Computed values

DD-PBE0 run on an O vacancy in amorphous In-Ga-Zn oxide (In:Ga:Zn = 3:1:2), 24 sampled sites that can trap electrons, Fermi level at the conduction band minimum (remark: a learned potential made the glass; not checked against measurements) finished: proportion of sites with a stable charge of 0 = 67 %, proportion of sites with a stable charge of +2 = 33 %